Simulation summary

| Crystal | Space group | Method | Formation energy [eV per atom] |
|---|---|---|---|
| MgCdZnSe3 | P1, triclinic | r2SCAN+rVV10 | -1.0 |
| Pt2RhCu5 | I4/mmm, tetragonal | PET-OMAD-S (machine-learned potential) | -0.1 |